Calculated properties

| compound | symmetry | method | result | lab value |
|---|---|---|---|---|
| Pt2Ag3Zn4 | C2/m | r2SCAN meta-GGA | unscreened plasma energy of free electrons 6.88 eV; least unscreened plasma energy over polarisations 5.76 eV; plasmonic quality −ε1/ε2 at 633 nm 1.8; sunlight absorbed by an opaque piece 24 %; daylight through a 10 nm film 42 %; width of hyperbolic range 0.00 eV | - |
| TaPd2Pt | I4/mmm | r2SCAN meta-GGA | unscreened plasma energy of free electrons 4.58 eV; least unscreened plasma energy over polarisations 4.13 eV; lowest plasmon 22.35 eV; sunlight absorbed by an opaque piece 47 %; daylight through a 10 nm film 15 %; width of hyperbolic range 0.00 eV | - |
| W3CoB3 | Cmcm | r2SCAN meta-GGA | unscreened plasma energy of free electrons 3.28 eV; least unscreened plasma energy over polarisations 2.72 eV; sunlight absorbed by an opaque piece 40 %; daylight through a 10 nm film 18 %; width of hyperbolic range 0.00 eV; mean interband ε2 from 800 to 2500 nm 50 | - |
| Ni2AsSe2 | P63/mmc | r2SCAN+rVV10 | unscreened plasma energy of free electrons 3.39 eV; least unscreened plasma energy over polarisations 2.85 eV; lowest plasmon 20.77 eV; sunlight absorbed by an opaque piece 41 %; daylight through a 10 nm film 18 %; width of hyperbolic range 0.00 eV | - |
| La2RhPd3Ga4 | P-4m2 | r2SCAN meta-GGA | unscreened plasma energy of free electrons 4.18 eV; least unscreened plasma energy over polarisations 2.89 eV; lowest plasmon 12.88 eV; plasmonic quality −ε1/ε2 at 633 nm 0.33; sunlight absorbed by an opaque piece 36 %; daylight through a 10 nm film 32 % | - |
| Sc6GeS4 | Cmcm | r2SCAN meta-GGA | unscreened plasma energy of free electrons 2.23 eV; least unscreened plasma energy over polarisations 1.78 eV; lowest plasmon 18.67 eV; plasmonic quality −ε1/ε2 at 633 nm 0.61; sunlight absorbed by an opaque piece 45 %; daylight through a 10 nm film 51 % | - |
| LaMgIn2 | P4/mmm | r2SCAN meta-GGA | unscreened plasma energy of free electrons 4.50 eV; least unscreened plasma energy over polarisations 4.40 eV; lowest plasmon 11.78 eV; plasmonic quality −ε1/ε2 at 633 nm 0.69; sunlight absorbed by an opaque piece 35 %; daylight through a 10 nm film 24 % | - |
| SrPtGa2 | Cmcm | r2SCAN meta-GGA | unscreened plasma energy of free electrons 4.63 eV; least unscreened plasma energy over polarisations 3.09 eV; lowest plasmon 12.23 eV; plasmonic quality −ε1/ε2 at 633 nm 0.44; sunlight absorbed by an opaque piece 37 %; daylight through a 10 nm film 27 % | - |
| Ca5Al9 | R-3m | r2SCAN meta-GGA | unscreened plasma energy of free electrons 3.40 eV; least unscreened plasma energy over polarisations 1.98 eV; lowest plasmon 12.79 eV; plasmonic quality −ε1/ε2 at 633 nm 0.03; sunlight absorbed by an opaque piece 38 %; daylight through a 10 nm film 19 % | - |
| Ti5NbAl4 | P4/mmm | r2SCAN meta-GGA | unscreened plasma energy of free electrons 3.01 eV; least unscreened plasma energy over polarisations 1.09 eV; lowest plasmon 17.04 eV; plasmonic quality −ε1/ε2 at 633 nm 0.08; sunlight absorbed by an opaque piece 41 %; daylight through a 10 nm film 20 % | - |
| Sc2Mg3Ag4 | P-3m1 | r2SCAN meta-GGA | unscreened plasma energy of free electrons 4.33 eV; least unscreened plasma energy over polarisations 4.16 eV; lowest plasmon 10.90 eV; plasmonic quality −ε1/ε2 at 633 nm 0.73; sunlight absorbed by an opaque piece 35 %; daylight through a 10 nm film 42 % | - |
| CsCl-type LuPd | Pm-3m | r2SCAN meta-GGA | unscreened plasma energy of free electrons 7.13 eV; lowest plasmon 11.20 eV; plasmonic quality −ε1/ε2 at 633 nm 1.8; sunlight absorbed by an opaque piece 32 %; daylight through a 10 nm film 61 %; mean interband ε2 from 800 to 2500 nm 7.0 | - |
| YHfAs2 | R-3m | r2SCAN meta-GGA | unscreened plasma energy of free electrons 4.93 eV; least unscreened plasma energy over polarisations 4.76 eV; lowest plasmon 17.94 eV; sunlight absorbed by an opaque piece 55 %; daylight through a 10 nm film 43 %; width of hyperbolic range 0.00 eV | - |
| Ca6AuBi5 | Cmmm | r2SCAN+rVV10 | unscreened plasma energy of free electrons 4.86 eV; least unscreened plasma energy over polarisations 4.17 eV; lowest plasmon 11.28 eV; plasmonic quality −ε1/ε2 at 633 nm 0.52; sunlight absorbed by an opaque piece 42 %; daylight through a 10 nm film 41 % | - |
| BaAu10Sn | Pmmm | r2SCAN meta-GGA | unscreened plasma energy of free electrons 4.51 eV; least unscreened plasma energy over polarisations 4.08 eV; plasmonic quality −ε1/ε2 at 633 nm 0.58; sunlight absorbed by an opaque piece 36 %; daylight through a 10 nm film 33 %; width of hyperbolic range 0.00 eV | - |
| La6CoRh2Pd | R3 | r2SCAN meta-GGA | unscreened plasma energy of free electrons 2.21 eV; least unscreened plasma energy over polarisations 2.14 eV; lowest plasmon 10.22 eV; plasmonic quality −ε1/ε2 at 633 nm 0.01; sunlight absorbed by an opaque piece 44 %; daylight through a 10 nm film 25 % | - |
| MnAuZn | P-62m | r2SCAN meta-GGA | unscreened plasma energy of free electrons 5.25 eV; least unscreened plasma energy over polarisations 5.12 eV; lowest plasmon 12.00 eV; plasmonic quality −ε1/ε2 at 633 nm 0.77; sunlight absorbed by an opaque piece 32 %; daylight through a 10 nm film 28 % | - |
| LuPdGa2 | Cmcm | r2SCAN meta-GGA | unscreened plasma energy of free electrons 4.70 eV; least unscreened plasma energy over polarisations 4.56 eV; lowest plasmon 14.42 eV; plasmonic quality −ε1/ε2 at 633 nm 0.15; sunlight absorbed by an opaque piece 42 %; daylight through a 10 nm film 25 % | - |
| MnCuAu2 | Fm-3m | r2SCAN meta-GGA | unscreened plasma energy of free electrons 6.06 eV; plasmonic quality −ε1/ε2 at 633 nm 0.41; sunlight absorbed by an opaque piece 29 %; daylight through a 10 nm film 27 %; mean interband ε2 from 800 to 2500 nm 48 | - |
| beta-LiPb | Pm-3m | r2SCAN meta-GGA | unscreened plasma energy of free electrons 9.57 eV; lowest plasmon 12.71 eV; plasmonic quality −ε1/ε2 at 633 nm 12; sunlight absorbed by an opaque piece 5 %; daylight through a 10 nm film 44 %; mean interband ε2 from 800 to 2500 nm 11 | - |
| Ti4RuIr3 | Fmmm | r2SCAN meta-GGA | unscreened plasma energy of free electrons 5.51 eV; least unscreened plasma energy over polarisations 4.57 eV; lowest plasmon 11.74 eV; sunlight absorbed by an opaque piece 43 %; daylight through a 10 nm film 14 %; width of hyperbolic range 0.00 eV | - |
| YScNiCu | Amm2 | r2SCAN meta-GGA | unscreened plasma energy of free electrons 3.95 eV; least unscreened plasma energy over polarisations 3.00 eV; lowest plasmon 13.11 eV; plasmonic quality −ε1/ε2 at 633 nm 0.32; sunlight absorbed by an opaque piece 39 %; daylight through a 10 nm film 30 % | - |
| Ti2Sb | Pnma | r2SCAN meta-GGA | unscreened plasma energy of free electrons 2.69 eV; least unscreened plasma energy over polarisations 2.37 eV; lowest plasmon 17.55 eV; sunlight absorbed by an opaque piece 46 %; daylight through a 10 nm film 25 %; width of hyperbolic range 0.00 eV | - |
| Sc3Pd2 | P4/mbm | r2SCAN meta-GGA | unscreened plasma energy of free electrons 2.53 eV; least unscreened plasma energy over polarisations 2.17 eV; lowest plasmon 10.85 eV; plasmonic quality −ε1/ε2 at 633 nm 0.48; sunlight absorbed by an opaque piece 41 %; daylight through a 10 nm film 38 % | - |
| Au8ZnIn2 | Immm | r2SCAN meta-GGA | unscreened plasma energy of free electrons 7.02 eV; least unscreened plasma energy over polarisations 5.98 eV; plasmonic quality −ε1/ε2 at 633 nm 1.6; sunlight absorbed by an opaque piece 20 %; daylight through a 10 nm film 32 %; width of hyperbolic range 0.00 eV | - |
| Ba3Al2SnGe | Imm2 | r2SCAN meta-GGA | unscreened plasma energy of free electrons 1.98 eV; least unscreened plasma energy over polarisations 0.60 eV; lowest plasmon 0.59 eV; width of clear window above plasmon 0.00 eV; sunlight absorbed by an opaque piece 59 %; daylight through a 10 nm film 30 % | - |
| Ca2ZnAl6 | C2/m | r2SCAN meta-GGA | unscreened plasma energy of free electrons 4.82 eV; least unscreened plasma energy over polarisations 4.15 eV; lowest plasmon 13.45 eV; plasmonic quality −ε1/ε2 at 633 nm 0.36; sunlight absorbed by an opaque piece 31 %; daylight through a 10 nm film 14 % | - |
| Au | R-3m | r2SCAN meta-GGA | unscreened plasma energy of free electrons 8.99 eV; least unscreened plasma energy over polarisations 8.88 eV; plasmonic quality −ε1/ε2 at 633 nm 2.8; sunlight absorbed by an opaque piece 21 %; daylight through a 10 nm film 49 %; mean interband ε2 from 800 to 2500 nm 2.5 | Au (phase not stated): plasma energy 9.03 eV (Drude parameter) |
| HfRh8Sb2 | Immm | r2SCAN meta-GGA | unscreened plasma energy of free electrons 2.68 eV; least unscreened plasma energy over polarisations 2.39 eV; lowest plasmon 21.39 eV; plasmonic quality −ε1/ε2 at 633 nm 0.06; sunlight absorbed by an opaque piece 36 %; daylight through a 10 nm film 16 % | - |
| La3Ni2Ru | P4/mmm | r2SCAN meta-GGA | unscreened plasma energy of free electrons 3.87 eV; least unscreened plasma energy over polarisations 3.69 eV; lowest plasmon 11.20 eV; plasmonic quality −ε1/ε2 at 633 nm 0.07; sunlight absorbed by an opaque piece 41 %; daylight through a 10 nm film 22 % | - |
| Mg4PtZn2 | R-3m | r2SCAN meta-GGA | unscreened plasma energy of free electrons 5.66 eV; least unscreened plasma energy over polarisations 4.73 eV; lowest plasmon 12.24 eV; plasmonic quality −ε1/ε2 at 633 nm 0.75; sunlight absorbed by an opaque piece 27 %; daylight through a 10 nm film 20 % | - |
| LaRh2Sn2 | I4/mmm | r2SCAN meta-GGA | unscreened plasma energy of free electrons 3.69 eV; least unscreened plasma energy over polarisations 3.09 eV; lowest plasmon 12.63 eV; sunlight absorbed by an opaque piece 47 %; daylight through a 10 nm film 29 %; width of hyperbolic range 0.00 eV | - |